DFT results

At the DD-PBE0 on HSE06 geometries level, the Mo interstitial in c-silicon (charge +1, spin 1/2, about C3v symmetry, nucleus: Si with 4 Si at 2.35 to 2.46 Å and 1 Mo at 2.72 Å, 2.72 Å from the atom with the most spin, mean of 3 alike) (remark: sensitive to the k-mesh; the isotropic part lacks core polarization) shows a ²⁹Si isotropic hyperfine coupling constant of -6.20 MHz and an A_dip(²⁹Si) (A∥ = A_iso + 2A_dip) of -8.42 MHz. According to DD-PBE0 on HSE06 geometries, Sn substituting for Si in β-silicon nitride (charge -1, spin 1/2, about Cs symmetry, nucleus: Si with 4 N at 1.68 to 1.76 Å, 3.07 Å from the atom with the most spin, mean of 2 alike) (remark: this charge is never the stable one; the isotropic part lacks core polarization) has a ²⁹Si isotropic hyperfine coupling constant of 7.33 MHz and an A_dip(²⁹Si) (A∥ = A_iso + 2A_dip) of -0.47 MHz. According to DD-PBE0 on HSE06 geometries, an O antisite on the N site next to a N-site vacancy in sinoite (disilicon dinitride oxide) (charge -1, spin 1/2, about C1 symmetry, nucleus: Si with 1 O at 1.65 Å, 2 N at 1.75 to 1.77 Å and 1 Si at 2.25 Å, 2.25 Å from the atom with the most spin) (remark: the isotropic part lacks core polarization) has a ²⁹Si isotropic hyperfine coupling constant of 24.6 MHz and an A_dip(²⁹Si) (A∥ = A_iso + 2A_dip) of -2.88 MHz. At the PBEsol on HSE06 geometries level, a C-site vacancy next to a Si-site vacancy in 4H-silicon carbide (4H polytype, charge -3, spin 1/2, on the hexagonal site of C and the quasi-cubic site of Si, about Cs symmetry, nucleus: Si with 3 C at 1.87 to 1.90 Å, with the most spin) (remark: the isotropic part lacks core polarization) shows a ²⁹Si isotropic hyperfine coupling constant of -325 MHz and an A_dip(²⁹Si) (A∥ = A_iso + 2A_dip) of -41.2 MHz. At the PBEsol on HSE06 geometries level, Ga on Si's site next to P on Si's site in alpha-quartz SiO2 (P3221) (charge -1, spin 1/2, about C1 symmetry, nucleus: Si with 4 O at 1.61 to 1.62 Å, 3.03 Å from the atom with the most spin) (remark: this charge is never the stable one; the isotropic part lacks core polarization) shows a ²⁹Si isotropic hyperfine coupling constant of -0.18 MHz and an A_dip(²⁹Si) (A∥ = A_iso + 2A_dip) of -1.20 MHz.